First-principles data

Formula; System; Method; Remark; Mg-O bond length of the newly formed bond in the product [Å]
amorphous InGaZnO4 with 6.9 OH groups per square nanometer; "reaction O-Mg(C5H5)* + H2O → O-Mg(OH)* + CpH (co-reactant's ligand exchange; following O-H* + MgCp2 → O-Mg(C5H5)* + CpH; the grafted Mg is bonded to one O and one OH of the surface), lateral cell area of 1.16 nm²"; r2SCAN+rVV10; one patch of a glass that a learned potential made; 1.85